formula; case; functional; remark; ¹⁷⁷Hf Fermi contact hyperfine interaction [MHz]; ¹⁷⁷Hf dipolar HFC A_dip (A∥ = A_iso + 2A_dip) [MHz]
ferroelectric orthorhombic HfO2; pair made of La replacing Hf and Ta replacing Hf, charge +1, spin 1/2, about C1 symmetry, nucleus: Hf with 7 O at 2.02 to 2.24 Å, 2.09 Å from the atom with the most spin; DD-PBE0 on HSE06 geometries; "a lower, rearranged state exists; the electron may be partly the host's own; the isotropic part lacks core polarization"; -24.2; -0.86